DFT results

Crystal & Symmetry & Functional & Theoretical band gap [eV] & experiment \\
\hline
trigonal Al$_2$Te$_3$ & No. 156 & DD-RSH-CAM & 1.16 & Al2Te3 (phase not stated): band gap 2.4 eV \\